- LiBe2GaSe4 (space group I-4, #82), temperature: 300: r2SCAN+rVV10 lattice thermal conductivity along [001] at 300 K obtained by solving the BTE with r2SCAN force constants 17.42 W/m-K